At the DFT-PBEsol level, rutile-structured TiO2 with Ti-site co-substitution of 1 Mg and 2 Sb per 8-f.u. supercell (zero-stress geometry, most favorable configuration found, SG Imm2) (remark: not checked against measurements; its symmetry isn't settled) shows a computed band gap E_g of 1.9 eV.
According to DFT (r2SCAN), interstitial H near the interface in model 2 of a-SiO2 on a-InGaZnO4 (on the a-SiO2 side, 5.0 Å from interface 2, bonds: 1 O at charge +1, 1 Si at charge -1) (remark: one site in one model; one charge is only metastable; the same calculation in HSE06 missed its lab check) has a +1/0 CTL referenced to the VBM of amorphous InGaZnO4 of 4.23 eV and a +1/-1 CTL referenced to the VBM of amorphous InGaZnO4 of 2.64 eV.
At the r2SCAN+rVV10 in VASP level, W_4 on 2D hexagonal BN (monolayer) (no chemical reaction with the support) (remark: this method missed its lab check; the flat form isn't level) shows an energy of the heaped or upright form less the flat-lying form of -0.05 eV.
At the ωB97M-V//ωB97X-D3(BJ) level, the gas-phase dissociative electron attachment e⁻ + TiCpMe → TiCp + CH3⁻ (remark: not checked against measurements; a ground state's spin is unsure) shows a thermochemical threshold at 0 K of 3.00 eV.
At the r2SCAN+rVV10 level, polar orthorhombic ZrO2 (space group Pca2_1) with 6.25% of the cations replaced by Y and 6.25% by Nb (Zr28Y2Nb2O64 SQS (one configuration), (001) film strained biaxially by 0%, collective polarization reversal, o-t-o path) (remark: not checked against measurements) shows an energy barrier to polarisation reversal, ΔE_b of 32.5 meV per formula unit, an energy offset of the reversed-polarization state from the starting state, without dopant migration of -3.2 meV per formula unit and a P_sp (half the switching charge along c) of 52.9 μC/cm².
According to DFT (r2SCAN), a free-standing 1.29 nm thick (100) film of NiAl (Pm-3m) (9 atomic layers, both faces Al-terminated) (remark: not checked against measurements) has a per-atom excess energy E_exc vs. bulk (0 K, extra atoms vs. Al metal) of 0.168 eV/atom and a 0 K surface excess energy per nominal area with a metallic Al reservoir for off-stoichiometric atoms of 1.48 J/m^2.
According to HSE06 on r2SCAN+rVV10 geometries, an unsupported 4-cation-layer (011) slab cleaved from ferroelectric o-HfO2 (Pca21) (P along [001], double-sided H2O adsorption (3 per face) with 1 H⁺ removed at P+ and re-adsorbed at P−, all per 37 Å² cell) (remark: not checked against measurements; some molecules are loosely bound and turn easily; sensitive to the arrangement of H) has a vacuum level offset ΔE_vac (positive polar face minus negative polar face) of -0.09 eV and a change in ionization potential relative to the bare film (from the bulk VBM, averaged over both surfaces) of 0.09 eV.
According to r2SCAN+rVV10, free-standing 2H-MoSe2 monolayer with B at the Se site (remark: a lower bound, as the guest's own compounds aren't counted; not checked against measurements) has a neutral defect formation energy under Mo-rich conditions, with μ_B referenced to α-B of 2.42 eV and a neutral defect formation energy under Se-rich conditions, with μ_B referenced to α-B of 3.44 eV.
At the rev-vdW-DF2 level, the reaction MoCp(CO)2(NO)* → Mo(cyclo[CCHCHCHCH])(CO)2(NO)* + H* on Mo(111) (remark: the barrier may be too low, as DFT didn't follow the whole path; it probably has a faster way to split) shows a breaking C-H bond distance at the TS of 1.71 Å, a magnitude of the TS imaginary frequency with the slab atoms held fixed of 728 1/cm, a Bader charge on the adsorbate in the transition state (net) of -2.96 e and an E_ZPE(TS) − E_ZPE(IS) of -0.22 eV.
At the r2SCAN-D4/SMD//B3LYP-D4 level, the aqueous-phase breaking of the Si-Cl bond of SiCl2(OH)-Cl by the F⁻ ion (3 additional explicit water molecules, 1 M etchant, associative mechanism) (remark: this method missed its lab check) shows a largest free energy barrier at 25 °C measured from the reactants or any preceding minimum of 33.6 kJ mol⁻¹ and a per-bond log10 TST rate (rate in s⁻¹) for 1 M etchant at T = 25 °C of 6.9.
At the harmonic transition-state theory on rev-vdW-DF2 level, the reaction Co(tmeda)Cl2* + Al(CH3)2Cl* → Co(tmeda)Cl* + Al(CH3)2Cl2* on Al/Co-terminated CoAl(110) (tmeda: tetramethylethylenediamine) (remark: this method missed its lab check on barriers; close to its periodic image, so may depend on the cell's size; only an estimate, as no saddle converged; further bonds break past the saddle) shows a log10 of the forward rate coefficient in s⁻¹ per surface site at 200 °C, for unit coverages of the reactants of 5.4, a log10 of the forward rate coefficient in s⁻¹ per surface site at 300 °C, for unit coverages of the reactants of 6.3 and a log10 of the forward rate coefficient in s⁻¹ per surface site at 400 °C, for unit coverages of the reactants of 7.0.
According to DFT (r2SCAN), an extra La atom in organosilicate glass (SiCOH) with one methyl group to three Si (charge +1, mean over cells) (remark: the glass is a bond-switching model) has a Bader charge on the lanthanum (La) atom at the migration transition state of 1.77 e, a total magnetization at the diffusion saddle point of 0 μ_B, a closest-atom distance from La in the transition-state configuration for migration of 2.12 Å and a strain energy of the amorphous host at the migration saddle point of 7.23 eV.
At the HSE06-D3(BJ)//r2SCAN+rVV10 level, the etch step Cl2(g) → Cl (on 1 Mg) + Cl (on 1 O) (Cl2 breaking its Cl-Cl bond) on clean MgO(100) surface (cell area 1.41 nm²) shows a computed pre-reaction bandgap of the thin slab with surface states of 4.87 eV, a position of the slab's highest filled level prior to reaction, with the vacuum level set to zero of -6.11 eV, a vacuum-aligned LUMO level of the starting slab of -1.24 eV, a computed thin-slab bandgap (transition state, surface states included) of 2.54 eV and a computed thin-slab band gap including surface states with the products adsorbed of 2.57 eV.
At the B2GP-PLYP-D3(BJ)//ωB97X-D3(BJ) level, gaseous Ta(NEtMe)2⁺ (triplet, rearranged, cation of: bis(ethylmethylamido)tantalum) (remark: the singlet is spin-contaminated, so the true gap may differ much; a ground state's spin is unsure) shows an E_el(S = 0) − E_el(S = 1) of 0.08 eV.
According to r2SCAN+rVV10 with PBEsol's Born charges and ε∞, perovskite SrTiO3 with 1 Hf for Ti in 4 formula units ((110) film at +2% biaxial strain, space group P1, pseudocubic axes a ≤ b, single domain at 0 K and fixed strain) (remark: this method missed its lab check; a very soft mode makes the permittivity uncertain normal to the film; for one orientation of the dopants; the cell is polar, so this may be a frozen ferroelectric's response; omits the quantum motion that keeps real SrTiO3 non-polar) has a static relative permittivity ε_r (lowest principal value) of 44.0, an intermediate principal static dielectric constant of 68.0 and a max. principal static k-value of 82.3.
At the ωB97M-V//ωB97X-D3(BJ) level, the gas-phase DEA reaction MoOBr4 + e⁻ → MoBr4 + O⁻ (remark: not checked against measurements; unsure, as CCSD(T) disagrees) shows a thermochemical threshold at 0 K of 2.77 eV.
According to PBE0-D3(BJ)//ωB97X-D3(BJ), the WF(NH2)⁺ + F + 2e⁻ channel in electron ionization of gaseous WF2(NH2) (remark: not checked against measurements; a ground state's spin is unsure) has a thermochemical threshold at 0 K of 13.00 eV.
At the PBEsol + Boltzmann transport with a constant mean free path level, Sc3PbB (Pm-3m) (r2SCAN structure) (remark: the same calculation in r2SCAN missed its lab check; the mean Hall coefficient's sign depends on the scattering that is assumed) shows an ordinary low-field Hall coefficient R_H at 295 K (negative for electrons) of 3.65 ×10⁻¹⁰ m³/C.
At the DFT (r2SCAN) level, an O atom (bonded to 3 Ga; to 4 Ga without the defect; 2.63 Å from the defect) at an O vacancy (charge +2; the missing O was bonded to 3 Ga; nearest metals Ga at 2.1 Å, Ga at 2.4 Å, Ga at 3.0 Å, Ga at 3.2 Å and Ga at 3.5 Å) in amorphous Ga2O3 (remark: not checked against measurements; a learned potential made the glass; the structure isn't a minimum in HSE06; includes a lasting rearrangement of the glass; without the cell's charged background, about 0.2 eV higher per unit of positive charge; with the core hole its sign may differ) shows a ΔE_B(O 1s, initial state) with respect to the pristine-film O average of 0.27 eV and an O 1s binding energy shift in the initial-state approximation, relative to the same atom without the defect of 0.08 eV.
According to ωB97M-V/SMD//B3LYP-D4, the second intermediate in the aqueous cleavage of the Si-Si bond of SiF-Si across the dimer of a nine-atom cage cut from Si(100) and capped with H (a cluster model of silicon) by OH⁻ (3 further explicit waters, etchant at 1 mol/L, associative path; at this point: with the bond broken and a new group on the center) has a partial charge on the central Si from IAO population analysis of 1.14 e, an IAO charge on the leaving Si of -0.43 e and a WBI of the newly formed Si–O bond of 0.80.
At the scalar-relativistic ωB97M-V level, a free pair of neutral oxygen and iodine atoms (lowest electronic state found, classical scattering, repulsive part of the potential, vs. center-of-mass energy) (remark: not checked against measurements) shows a transport cross section at 100 eV of 3.18 Å², a transport cross section at 300 eV of 1.91 Å², a transport cross section at 1000 eV of 0.922 Å² and a transport cross section at 3000 eV of 0.420 Å².
At the ωB97M-V//PBE0-D3(BJ) level, the gas-phase reaction Ru(acac)2(cod) → Ru(acac)2 + cod (acac: acetylacetonato, cod: 1,5-cyclooctadiene) (remark: not checked against measurements) shows a bond dissociation enthalpy, ΔH_298 of 224.7 kJ mol⁻¹, a Δ_rG (298 K, 1 bar) of 155 kJ mol⁻¹, a Δ_rG (500 K, 1 bar) of 106 kJ mol⁻¹ and a Δ_rG (700 K, 1 bar) of 58 kJ mol⁻¹.
According to DFT (r2SCAN), C substituting for Si at the coincidence interface of B20 CoSi(001) with Ti-terminated TiN(111) (1.15 nm² of interface per solute atom, surface cell ratio 6:15, relative rotation 0°, residual TiN strain 1.5% / -2.4%) (remark: not checked against measurements; an idealized interface, with no sites tried inside the TiN; may not be fully relaxed; the host has moments that may be an artifact; the interface was relaxed in a higher electronic state; the conductor would break within itself first) has an E_seg^FS, substitutional solute from bulk CoSi to the CoSi fracture surface (negative = bound) of -1.46 eV.
At the PBEsol on HSE06 geometries level, the N_O–V_O center in hafnon (hafnium silicate) (charge +2, spin 1/2, about Cs symmetry, nucleus: N with 1 Si at 1.77 Å and 2 Hf at 2.20 to 2.26 Å, part of the defect and with the most spin) shows a ¹⁴N isotropic hyperfine coupling constant of 19.4 MHz, a dipolar hyperfine coupling T of ¹⁴N (A∥ = A_iso + 2T) of 35.7 MHz, an e²Qq/h (¹⁴N) of 4.83 MHz and a Voronoi spin population of the atom of 0.789 electrons.
At the r2SCAN + one-dimensional multiphonon theory with HSE06 coupling level, the point defect Y_Si in beta-silicon nitride (P63/m) (net magnetization 1 μB (q = -2), 0 μB (q = -3), metastable geometry for q = -2) (remark: one charge is never the lowest (negative U); the repulsion is overstated; such values missed their lab check badly, and real capture can be far faster) shows a direct multiphonon electron capture cross-section at 300 K, charge state -2 of 1.1e-23 cm².
At the r2SCAN-D4//ωB97X-D3(BJ) level, the gas-phase dissociative ionization e⁻ + InCpCl2 → InCl2⁺ + Cp + 2 e⁻ (remark: not checked against measurements) shows a thermochemical threshold at 0 K of 10.29 eV.
At the CCSD(T)//ωB97X-D3(BJ) level, the gas-phase dissociative ionization e⁻ + Rh(PMe3) → Rh + PMe3⁺ + 2 e⁻ (remark: not checked against measurements; a ground state's spin is unsure; an atom's spin-orbit lowering may be too small) shows a thermochemical threshold at 0 K of 10.11 eV.
According to LAK on r2SCAN geometries, an O atom (bonded to 1 In, 2 Ga and 1 Zn at 1.83 to 2.30 Å) in amorphous In-Ga-Zn oxide (In:Ga:Zn = 2:1:3) (defect-free, quenched sample 1) (remark: such values missed their lab check; a learned potential made the glass) has a ¹⁷O quadrupolar coupling constant C_Q of 3.48 MHz.
According to r2SCAN + defect scattering theory, the point defect V_Al in cubic aluminum (Fm-3m) has a Δρ_0/c in the dilute limit of 1.53 μΩ cm per at.%.
According to transition-state theory on rev-vdW-DF2//r2SCAN+rVV10, the ligand transfer F* + SiCl4 → Cl* + SiFCl3, which hands Cl to the added Al atom (originally bonded to 5 F; already with 2 Cl in place of as many F) on α-AlF3(01-12) with one extra AlF3 formula unit (1.92 nm² supercell) (remark: r2SCAN+rVV10 missed its lab check on barriers; a higher saddle may lie on the way; the barrier may be largely the molecule's release from another site; the products lie above the transition state) has a common logarithm of the reaction frequency per free site in s⁻¹ at 150 °C, gas supplied at 1 Torr of -2.5, a common logarithm of the reaction frequency per free site in s⁻¹ at 250 °C, gas supplied at 1 Torr of -1.8, a common logarithm of the reaction frequency per free site in s⁻¹ at 350 °C, gas supplied at 1 Torr of -1.3, a log10 of the kinetic constant in s⁻¹ for the adsorbed molecule passing over the barrier at 150 °C of 3.7, a log10 of the kinetic constant in s⁻¹ for the adsorbed molecule passing over the barrier at 250 °C of 5.4 and a log10 of the kinetic constant in s⁻¹ for the adsorbed molecule passing over the barrier at 350 °C of 6.6.
At the r2SCAN+rVV10 level, α-PbO2-type TiO2 with 4 Al for Ti and 2 O vacancies in 16 formula units (most stable of the configurations tested, unstressed P-1 structure) (remark: not checked against measurements; the α-PbO2-type cell's phonons weren't tested) shows an average Ti–ligand bond length of 1.921 Å, an effective CN of Ti atoms of 5.1, an average Al–ligand bond length of 1.801 Å and an effective CN of Al atoms of 4.4.
At the B2GP-PLYP-D3(BJ)//ωB97X-D3(BJ) level, the gas-phase ion-pair formation e⁻ + FeCpH(CO)2 → FeCp(CO)2⁺ + H⁻ + e⁻ (remark: not checked against measurements; the double hybrid and the other functionals disagree) shows a thermochemical threshold at 0 K of 10.06 eV.